When Cr3Si-type Nb3Rh is calculated with AM05, the computed band gap is 0.0 eV. Experimentally, it has a band gap of 0 eV (A15, a metal, no gap).
When TaZnSi2 [P4/mmm, no. 123] is calculated with DFT-PBEsol, the average volume per atom is 15 Å3/atom.
We ran DFT (r2SCAN) on LiAgPb2Br6 [R3] (on the lattice of LiAgPb2Cl6) and found that its mean nearest-neighbour (NN) spacing is 2.662 Å and its mean bond length between the Br site and its 4 nearest neighbours is 2.821 Å.
When ScZrIn [P63/mmc, no. 194] is calculated with DFT (r2SCAN), the ρ × λ parallel to the c axis is 6.943 10⁻¹⁶ Ω m².